Calculated properties

Within PBE, Al2PAs (R3m) (+1.5% uniaxial strain along [0001]) is found to have a static dielectric constant ε<sub>0</sub> of 11.0.
wurtzite GaN (P6<sub>3</sub>mc, #186) (-0.5% uniaxial strain along [0001]) was studied in PBEsol, where its static dielectric constant ε<sub>0</sub> equals 10.4. As measured, unstrained GaN (2H, P63mc) has a static permittivity of 8.9.
trigonal CdAl<sub>2</sub>HfO<sub>6</sub> (P-3m1, #164) (+1.5% biaxial strain in the (0001) plane) was studied in PBE, where its static dielectric constant ε<sub>0</sub> equals 16.0.
Within PBEsol, wurtzite MgO (P63mc) is found to have a static dielectric constant ε<sub>0</sub> of 6.0. Measurements on MgO (Fm-3m) find a static permittivity of 9.64 (295 K, from oscillator fit to reflectance, infrared reflectance).
anatase-type ZrO<sub>2</sub> (-1.5% uniaxial strain along [001]) was studied in PBEsol, where its static dielectric constant ε<sub>0</sub> equals 15.9. In the lab, ZrO2 (phase not stated) shows a static permittivity of 25 (gate dielectric).
A-type Y<sub>2</sub>O<sub>3</sub> (P-3m1, #164) was studied in PBEsol, where its static dielectric constant ε<sub>0</sub> equals 19.3. As measured, Y2O3 (Ia-3) has a static permittivity of 15 (approximate value).
Within r2SCAN, trigonal Ga<sub>2</sub>AlPAs<sub>2</sub> (P3m1, #156) (+0.75% biaxial strain in the (11-20) plane) is found to have a static dielectric constant ε<sub>0</sub> of 11.9.
Within PBE, cubic KBH<sub>4</sub> (F-43m, #216) (+1% uniaxial strain along [110]) is found to have a static dielectric constant ε<sub>0</sub> of 5.3.
GeHfO4 (P-421m) was studied in PBEsol, where its static dielectric constant ε<sub>0</sub> equals 24.2.
hexagonal LaCl<sub>3</sub> was studied in PBE, where its static dielectric constant ε<sub>0</sub> equals 10.2. In the lab, it shows a static permittivity of 9.66 (hexagonal, single crystal, along c, 293 K, IR reststrahlen reflection fit).
Within PBE+D3(BJ), rhombohedral ZnCl<sub>2</sub> (R-3m, #166) is found to have a static dielectric constant ε<sub>0</sub> of 9.3.
rhombohedral Ba<sub>2</sub>PCl (R-3m, #166) (+1.5% uniaxial strain along [1-100]) was studied in LDA (remark: doubtful), where its static dielectric constant ε<sub>0</sub> equals 17.6.
Within PBEsol, CsMgF3 (Pm-3m) is found to have a static dielectric constant ε<sub>0</sub> of 7.5.
Within PBE, tetragonal ordered BaZr<sub>0.5</sub>Ti<sub>0.5</sub>O<sub>3</sub> (P4mm, #99) (on the lattice of Pb2ZrTiO6) is found to have a static dielectric constant ε<sub>0</sub> of 37.4.
NaAgO (I4/mmm) (started as I-4m2) was studied in PBEsol, where its static dielectric constant ε<sub>0</sub> equals 6.7.
BaSrTiSnO6 (F-43m) was studied in PBEsol, where its static dielectric constant ε<sub>0</sub> equals 41.9.
Within PBEsol, θ-Al2O3 (C2/m) is found to have a static dielectric constant ε<sub>0</sub> of 8.8. Measurements on Al2O3 (α, R-3c) find a static permittivity of 9.5.
Within PBEsol, zabuyelite (Li<sub>2</sub>CO<sub>3</sub>) (C2/c, #15) is found to have a static dielectric constant ε<sub>0</sub> of 5.4. Measurements on it find a static permittivity of 4.9 (291 K, at 0.2 MHz).
Within PBEsol, hexagonal CsCl (P6<sub>3</sub>/mmc, #194) is found to have a static dielectric constant ε<sub>0</sub> of 4.3. In experiments on CsCl (Pm-3m), the static permittivity is 7.2 (table mostly at 300 K).
wurtzite CdS (P6<sub>3</sub>mc, #186) (+1.5% biaxial strain in the (0001) plane) was studied in PBE (remark: doubtful), where its static dielectric constant ε<sub>0</sub> equals 10.5. Experiment gives unstrained CdS (hexagonal, P63mc) a static permittivity of 10 (at 1 MHz).
Within PBE, matlockite-type BaHBr is found to have a static dielectric constant ε<sub>0</sub> of 10.1.
Within PBEsol, ScCu2InO4 (P-3m1) (remark: doubtful) is found to have a static dielectric constant ε<sub>0</sub> of 11.3.
Si2N2O (Cmc21) (+1.2% biaxial strain in the (010) plane) was studied in PBEsol, where its static dielectric constant ε<sub>0</sub> equals 6.3. Measurements on unstrained Si2N2O (orthorhombic, Cmc21) find a static permittivity of 6.1 (ceramic, sintered with Li2O additive).
Within PBE, tetragonal YOCl (P4/nmm, #129) (+1.12% shear strain between [001] and [100]) is found to have a static dielectric constant ε<sub>0</sub> of 20.3.